Calculated properties

We ran DD-RSH-CAM on Ir_Hf in zircon-type HfSiO4 (remark: this charge state isn't settled) and found that its dNN(Ir–O) at q = 0 is 1.95 Å, its off-centre displacement of the Ir atom at charge 0 is 0.48 Å, its dNN(Ir–O) at q = -1 is 1.99 Å, its off-centre displacement of the Ir atom at charge -1 is 0.48 Å, its dNN(Ir–O) at q = -2 is 2.10 Å and its off-centre displacement of the Ir atom at charge -2 is 0.44 Å.